First-principles data

At the LAK level, AlMoN₂ (#164) shows a density of states within about 0.2 eV of the Fermi level of 0.280 states/eV per atom and a mean Fermi velocity of 6.360 10⁵ m/s.
At the r²SCAN level, ScSiGe (Cmcm) (on the lattice of ScAlGe) shows a density of states within about 0.2 eV of the Fermi level of 0.360 states/eV per atom.
At the SCAN level, diyttrium carbide electride shows a density of states within about 0.2 eV of the Fermi level of 0.773 states/eV per atom and a mean Fermi velocity of 2.245 10⁵ m/s.
According to TM, PdNi₃Si₂ (#187) has a density of states within about 0.2 eV of the Fermi level of 0.578 states/eV per atom.
At the GAM level, MoCo₃Si₄ (#146) (biaxially strained by -3% in the (101̄0) plane) shows a density of states within about 0.2 eV of the Fermi level of 0.796 states/eV per atom.
At the r²SCAN-L level, CrMnPt₆ (#123) (biaxially strained by +2% in the (110) plane) shows a density of states within about 0.2 eV of the Fermi level of 1.161 states/eV per atom, a spin polarisation near the Fermi level of 40.72 % and a largest spin moment on one atom of 3.982 μB.
At the GGA-PBEsol level, TiCoCuZn (#216) shows a density of states within about 0.2 eV of the Fermi level of 0.878 states/eV per atom, a mean Fermi velocity of 2.898 10⁵ m/s, a spin polarisation near the Fermi level of -0.11 %, a shear modulus (Hill average) of 49.67 GPa, a Young's modulus (Hill average) of 135.7 GPa and an elastic constant C11 of 195.7 GPa.
At the LDA level, Fe3Al (Fm-3m) (+2% biaxial strain in the (111) plane, other dimensions held) shows a density of states within about 0.2 eV of the Fermi level of 1.115 states/eV per atom, a mean Fermi velocity of 1.917 10⁵ m/s, a spin polarisation near the Fermi level of 1.83 %, a largest spin moment on one atom of 2.211 μB, a magnetocrystalline anisotropy (positive for an easy axis) of -0.013 meV/atom and a magnetocrystalline anisotropy per volume (positive for an easy axis) of -0.192 MJ/m³. Experimentally, unstrained Fe3Al (D03, Fm-3m) has an ordered moment of 2.14 μB (for Fe, the other Fe site, not Fe1). Experimentally, unstrained Fe3Al (Fe3Al-type ordered, Fm-3m) has a magnetic anisotropy constant of -0.019 MJ/m³ (80 K, K1, annealed, ordered).
According to HSE, Ti₂Ru₂CoCuAl₂ (#115) has a density of states within about 0.2 eV of the Fermi level of 0.258 states/eV per atom.
At the GGA-PBEsol level, Mg4La2PtZn (Amm2) shows a density of states within about 0.2 eV of the Fermi level of 0.632 states/eV per atom, a shear modulus (Hill average) of 27.21 GPa, a Young's modulus (Hill average) of 70.08 GPa, a Poisson's ratio (Hill average) of 0.288, a longitudinal speed of sound in a polycrystal of 4.013 km/s and a transverse speed of sound in a polycrystal of 2.191 km/s.
According to r²SCAN, UIr₂Ge₂ (#139) (biaxially strained by +2% in the (001) plane) (remark: not the ground state) has a density of states within about 0.2 eV of the Fermi level of 0.652 states/eV per atom, a spin polarisation near the Fermi level of 37.73 %, a largest spin moment on one atom of 2.493 μB, an energy relative to the unstrained cell of 12.95 meV/atom and a mean in-plane stress, positive in tension of 5.644 GPa.
According to r²SCAN+D3(BJ)+SOC, tetragonal yttrium dicarbide (#139) (shear strain of +5.4% between the [100] and [001] directions) has a density of states within about 0.2 eV of the Fermi level of 0.245 states/eV per atom, a mean Fermi velocity of 9.467 10⁵ m/s, an energy relative to the unstrained cell of 1.528 meV/atom and a shear stress of 0.651 GPa.
At the HSE12 level, AgCu2In5 (Cm) (-0.8% biaxial strain in the (001) plane) (remark: doubtful: the k-mesh, or the interpolation on it, may be too coarse) shows a density of states within about 0.2 eV of the Fermi level of 0.270 states/eV per atom.
According to HSE, WPtNi₂Al₄ (#160) (uniaxial [112̄0] strain of +1.5%) has a density of states within about 0.2 eV of the Fermi level of 0.395 states/eV per atom, an energy relative to the unstrained cell of 0.734 meV/atom and a uniaxial stress, positive in tension of 1.492 GPa.
According to HSE12, LaYRe₂CSi₂ (#8) (fixed LaYFe₂CSi₂ cell) has a density of states within about 0.2 eV of the Fermi level of 0.374 states/eV per atom.
At the LDA level, LaNiO₂ (#123) (uniaxial [001] strain of +2.4%) shows a density of states within about 0.2 eV of the Fermi level of 0.325 states/eV per atom, a mean Fermi velocity of 4.751 10⁵ m/s, a spin polarisation near the Fermi level of -9.99 % and a largest spin moment on one atom of 0.123 μB.
At the GGA-PBEsol level, Sr₂RhPtSi₂ (#115) shows a density of states within about 0.2 eV of the Fermi level of 0.382 states/eV per atom.
According to rVV10, Mg₃LaZr₂ (#123) has a density of states within about 0.2 eV of the Fermi level of 1.139 states/eV per atom.
At the HSE level, WCu₄ (#166) (fixed WPd₄ cell) shows a density of states within about 0.2 eV of the Fermi level of 0.415 states/eV per atom.
According to GGA-PBEsol, Mn4HgS4Te (Cm) has a density of states within about 0.2 eV of the Fermi level of 0.399 states/eV per atom, a spin polarisation near the Fermi level of -34.09 % and a largest spin moment on one atom of 4.253 μB.
According to rev-vdW-DF2, SbInPAs (#160) has a density of states within about 0.2 eV of the Fermi level of 0.189 states/eV per atom and a mean Fermi velocity of 4.416 10⁵ m/s.
According to LDA, Ti5Ir (C2/m) has a density of states within about 0.2 eV of the Fermi level of 1.482 states/eV per atom.
According to HSE, A15 Cr₃Rh (shear strain of +3% between the [110] and [001] directions) has a density of states within about 0.2 eV of the Fermi level of 0.811 states/eV per atom, an energy relative to the unstrained cell of 1.687 meV/atom and a shear stress of 1.687 GPa.
According to r²SCAN, Ta₃Hf₂W₃ (#71) (fixed Ta₃Nb₂W₃ cell) has a density of states within about 0.2 eV of the Fermi level of 0.963 states/eV per atom.